Computed values

[r²SCAN] nitrogen at the asymmetric Σ9 (111)/(1̄1̄5)[11̄0] tilt boundary in face-centered cubic copper, one solute atom per 1.00 nm² (remark: not checked against measurements): segregation energy of the interstitial solute to the free surface, referenced to an interstitial site in bulk Cu, most favourable site on either fracture surface (negative favours segregation) = -1.59 eV